{"formula": "ScCsSe2", "sg": "R3m", "xc": "DFT (PBEsol)", "remark": "without LO-TO splitting", "highest phonon wavenumber at q = 0 (without LO–TO splitting) [cm-1]": 269}
{"formula": "PdTiGe", "sg": "P-62m", "case": "ε_biax = +3.6% in the (0001) plane", "xc": "r2SCAN meta-GGA", "density of electronic states g(E) within roughly 0.2 eV on either side of the Fermi level [states/eV per atom]": 0.372, "energy relative to the unstrained structure [meV per atom]": 19.39, "average in-plane stress (tensile positive) [GPa]": 5.093}
{"formula": "CdZnFe2Ti8", "sg": "I4/mmm", "case": "uniaxial [001] strain of +1.5%", "xc": "r2SCAN meta-GGA", "mean lateral strain ε_lat [%]": -0.480}
{"formula": "AgBa2LiAs2", "sg": "P-6m2", "xc": "vdW-DF-cx", "lowest zone-center optical phonon frequency (negative if imaginary) [cm-1]": 60.74}
{"formula": "Ti2Hf2P", "sg": "P-3m1", "xc": "HSE06 hybrid DFT", "lowest zone-center optical phonon frequency (negative if imaginary) [cm-1]": 87.17}
{"formula": "GaPtBa", "sg": "P-6m2", "xc": "DFT (PBEsol)", "lowest zone-center optical phonon frequency (negative if imaginary) [cm-1]": 63.85, "ρ_ab (phonon-limited, 300 K) [micro-ohm cm]": 32.78, "ρ_c (phonon-limited, 300 K) [micro-ohm cm]": 57.24, "λ": 0.595, "electron MFP at 300 K [nm]": 4.417}
{"formula": "TiYBr2Cl4", "sg": "P1", "xc": "r2SCAN+D3(BJ)", "density [g/cm3]": 3.181, "mean nearest-neighbour (NN) spacing [angstrom]": 2.494, "cell parameter a [angstrom]": 6.453, "b-axis length [angstrom]": 6.522, "lattice parameter c [angstrom]": 6.567, "Y–neighbour distance averaged over the 6 closest atoms [angstrom]": 2.686}
{"formula": "Ga2CdTe2Se2", "sg": "C2", "xc": "r2SCAN-L", "calculated energy band gap [eV]": 1.4}